Calculated properties

We ran PBEsol on HSE06 geometries on substitutional F on the O site complexed with substitutional Hf on the Zr site in monoclinic ZrO2 (space group P2_1/c, monoclinic) (charge 0, spin 1/2, on the O site with 3 Zr at a mean 2.09 Å, about C1 symmetry, nucleus: Zr with 6 O at 2.12 to 2.26 Å and 1 F at 2.23 Å, with the most spin) (remark: hardly checked against measurements for such a metal; the orbital term is left out, and may be large; the isotropic part lacks core polarization) and found that its axial ⁹¹Zr hyperfine coupling b (A∥ = a + 2b) is -9.30 MHz.